wurtzite AlN (P63mc), Ir on Al's site, charge 0, spin 1, about C3v symmetry, nucleus: Al with 4 N at 1.85 to 1.89 Å, 3.16 Å from the atom with the most spin, mean of 6 alike; DFT-HSE06; e²qQ/h of ²⁷Al: -2.86 MHz; quadrupolar asymmetry parameter ηQ: 0.29; Voronoi spin population of the atom: 0.019 electrons; s-projected spin magnetization within the atom's PAW sphere: 0.002 electrons; p contribution to the site's PAW-sphere spin magnetisation: 0.002 electrons; d-projected spin magnetization within the atom's PAW sphere: 0.005 electrons
θ-Al₂O₃, Va_Al–N_O center, charge +3, spin 1/2, on the Al site with 4 O at a mean 1.77 Å and the O site with 3 Al at a mean 1.83 Å, about Cs symmetry, nucleus: Al with 4 O at 1.74 to 1.89 Å, 2.86 Å from the atom with the most spin, mean of 2 alike; DD-PBE0 on HSE06 geometries; e²qQ/h of ²⁷Al: 16.4 MHz; Voronoi spin population of the atom: 0.001 electrons